Calculated properties

| Compound | Case | Method | Remark | Interfacial Zr–Ti contact density (Zr in the film, Ti in the electrode) [per nm²] | Minimum d(Zr–Ti) across the interface (film Zr, electrode Ti) [Å] | Average Zr(film)–Ti(electrode) contact distance [Å] |
|---|---|---|---|---|---|---|
| orthorhombic (Pca2_1) Hf0.5Zr0.5O2(001) ferroelectric capacitor with Ti-terminated TiN(111) electrodes at zero bias | 8 cation planes thick, ordered alloy, rock-salt TiN strained to fit the film, single domain, polarization counted from cubic fluorite, with Al in place of all the outermost cations and 1/2 O removed for each outermost cation at its top interface, polarized away from the top interface, at the interface that the polarization points toward | r2SCAN+rVV10 | not checked against measurements; the film became distorted at an interface; the film reconstructed here | 13.9 | 2.90 | 3.38 |